Simulation summary

Calculations on La2Co (space group C2/m) with r²SCAN yield an average QTAIM charge of La of 0.66 e and an average QTAIM charge of Co of -1.32 e.

With r²SCAN, we obtain for Ca4 Ge1 Zn3 (space group R-3m) an average QTAIM charge of Ca of 1.31 e, an average QTAIM charge of Zn of -1.11 e and an average QTAIM charge of Ge of -1.89 e.

With r²SCAN, we obtain for Al1 La4 Ru1 (space group C2/c) an average QTAIM charge of La of 0.83 e, an average QTAIM charge of Ru of -1.64 e and an average QTAIM charge of Al of -1.67 e.

With r2SCAN+U, we obtain for La3Al2TiO9 (space group C2/m) an average QTAIM charge of La of 2.14 e, an average QTAIM charge of Al of 2.59 e, an average QTAIM charge of Ti of 2.05 e and an average QTAIM charge of O of -1.52 e.

Calculations on Cu1 Pd1 Y1 Zn1 (space group R3m) with r²SCAN yield an average QTAIM charge of Y of 1.71 e, an average QTAIM charge of Pd of -1.17 e, an average QTAIM charge of Cu of -0.58 e and an average QTAIM charge of Zn of 0.03 e.

Calculations on Ga2 Mn6 Sn4 Zr1 (space group P6/mmm) with r²SCAN yield an average QTAIM charge of Zr of 1.33 e, an average QTAIM charge of Mn of 0.30 e, an average QTAIM charge of Ga of -0.25 e and an average QTAIM charge of Sn of -0.66 e.

Calculations on Ca1 Mn1 O8 Se2 (space group R-3) with r2SCAN+U yield an average QTAIM charge of Ca of 1.71 e, an average QTAIM charge of Mn of 1.63 e, an average QTAIM charge of Se of 2.93 e and an average QTAIM charge of O of -1.15 e.

Calculations on Al2 Mo1 O10 Te2 (space group Pnma) with r²SCAN yield an average QTAIM charge of Al of 2.60 e, an average QTAIM charge of Mo of 2.79 e, an average QTAIM charge of Te of 2.47 e and an average QTAIM charge of O of -1.29 e.

With r²SCAN, we obtain for Sc5As2P2 (space group Cmce) an average QTAIM charge of Sc of 1.53 e, an average QTAIM charge of As of -1.88 e and an average QTAIM charge of P of -1.93 e.

Calculations on C<sub>5</sub>H<sub>11</sub>IN<sub>2</sub>OS (space group P-1) with r2SCAN+rVV10 yield an average QTAIM charge of C of 0.29 e, an average QTAIM charge of H of 0.25 e, an average QTAIM charge of O of -1.22 e, an average QTAIM charge of N of -1.33 e, an average QTAIM charge of S of 0.35 e and an average QTAIM charge of I of -0.68 e.

With r2SCAN+rVV10, we obtain for Au1 Ca2 Sb1 (space group P4/mmm) an average QTAIM charge of Ca of 1.39 e, an average QTAIM charge of Au of -1.29 e and an average QTAIM charge of Sb of -1.50 e.

With r2SCAN+rVV10, we obtain for Y2TeSe (space group R3m) an average QTAIM charge of Y of 1.61 e, an average QTAIM charge of Te of -1.44 e and an average QTAIM charge of Se of -1.78 e.

With r²SCAN, we obtain for Ca1 Mg1 Pb1 (space group Pnma) an average QTAIM charge of Ca of 1.36 e, an average QTAIM charge of Mg of 1.40 e and an average QTAIM charge of Pb of -2.76 e.

With r2SCAN+rVV10, we obtain for Br8 Na1 Sb1 Sr2 (space group P2/m) an average QTAIM charge of Na of 0.88 e, an average QTAIM charge of Sr of 1.59 e, an average QTAIM charge of Sb of 1.48 e and an average QTAIM charge of Br of -0.69 e.

Calculations on C15H26O3S (space group P1) with r2SCAN+rVV10 yield an average QTAIM charge of C of 0.07 e, an average QTAIM charge of H of 0.06 e, an average QTAIM charge of O of -1.23 e and an average QTAIM charge of S of 1.16 e.

Calculations on Ga4 Ge2 Yb1 (space group I4cm) with r²SCAN yield an average QTAIM charge of Yb of 1.36 e, an average QTAIM charge of Ga of -0.16 e and an average QTAIM charge of Ge of -0.36 e.